DFT results

* gas-phase reaction SiF3(OiPr) → SiHF3 + Me2CO: CCSD(T)//PBE0-D3(BJ) (remark: not checked against measurements) activation enthalpy at 298 K (one step) 297.8 kJ/mol
* the gas-phase insertion SiHCl3 + SiF2 → SiHCl2SiClF2: CCSD(T)//ωB97X-D3(BJ) (remark: the same calculation in ωB97M-V missed its lab check on activation energies) activation enthalpy at 298 K (from separated reactants, singlet path) 72.8 kJ/mol
* gas-phase reaction RuCpEt(CO)2 + H2O → RuEt(OH)(CO)2 + CpH: r2SCAN-D4//PBE0-D3(BJ) (remark: not checked against measurements; the saddle lies below the separated products; the barrier from the reactants' complex may be much higher) activation enthalpy at 298 K (one step, from separated reactants) 104.6 kJ/mol
* gas-phase reaction cyclo[CH2CH2CH2CH2CH2CH2CH2CH2] → cyclo[CH2CH2CH2CH2CH2CH2CHCH] + H2: r2SCAN-D4//PBE0-D3(BJ) (remark: the same calculation in ωB97M-V missed its lab check on main-group barriers) activation enthalpy at 298 K (one step) 458.8 kJ/mol
* gas-phase reaction BiH2(NH2) → BiH + NH3: PBE0-D3(BJ) (remark: not checked against measurements; the products need a change of spin) activation enthalpy at 298 K (one step) 146.9 kJ/mol, activation entropy at 298 K and 1 bar (one step) 2 J/(mol K)
* gas-phase reaction HfCp2Me2 + NH3 → HfCp2Me(NH2) + CH4: ωB97M-V//PBE0-D3(BJ) (remark: not checked against measurements; the barrier from the reactants' complex may be much higher) activation enthalpy at 298 K (one step, from separated reactants) 81.1 kJ/mol, Gibbs energy of activation at 298 K and 1 bar (one step, from separated reactants) 129 kJ/mol, Gibbs energy of activation at 500 K and 1 bar (one step, from separated reactants) 161 kJ/mol, Gibbs energy of activation at 700 K and 1 bar (one step, from separated reactants) 193 kJ/mol
* the gas-phase ligand exchange NbI5 + SiH3N(CH3)2 → Nb(N(CH3)2)I4 + SiH3I: ωB97M-V//ωB97X-D3(BJ) (remark: not checked against measurements) activation enthalpy at 298 K (from separated reactants, singlet path) 41.0 kJ/mol
* gas-phase reaction La(OtBu)3 → La(OH)(OtBu)2 + Me2C=CH2: PBE0-D3(BJ) (remark: not checked against measurements) activation enthalpy at 298 K (one step) 266.1 kJ/mol, activation entropy at 298 K and 1 bar (one step) 4 J/(mol K)
* oxidative addition reaction Pt(CH3)2(CO)2 + HCl → PtH(CH3)2Cl(CO)2 in the gas phase: CCSD(T)//ωB97X-D3(BJ) (remark: the same calculation in ωB97M-V missed its lab check on activation energies; its basis overbinds saddles with such heavy atoms, so the barrier is probably too low) activation enthalpy at 298 K (from separated reactants, singlet path) 159.6 kJ/mol
* the gas-phase reaction MoOF4 + cyclo[CH2SiH2CH2SiH2] → MoO(CH2SiH2CH2SiH2F)F3, second reactant: a molecular model of a carbosilane ring of two Si; surface modeled: a low-k organosilicate: PBE0-D3(BJ)//ωB97X-D3(BJ) (ωB97X-V for some structures) (remark: not checked against measurements) activation enthalpy at 298 K (from separated reactants, singlet path) 87.5 kJ/mol
* gas-phase reaction Cu(acac)2 → Cu(acac)(CH3) + CH3C(O)CHCO, acac: acetylacetonate: r2SCAN-D4//PBE0-D3(BJ) (remark: the same calculation in ωB97M-V missed its lab check on main-group barriers; the saddle lies below the separated products; a bond opens before this saddle, over an unknown barrier) activation enthalpy at 298 K (one step) 203.4 kJ/mol
* gas-phase reaction MoO2Cl2 + H2 → MoO2HCl + HCl: PBE0-D3(BJ) (remark: not checked against measurements) activation enthalpy at 298 K (one step, from separated reactants) 137.2 kJ/mol, activation entropy at 298 K and 1 bar (one step, from separated reactants) -108 J/(mol K)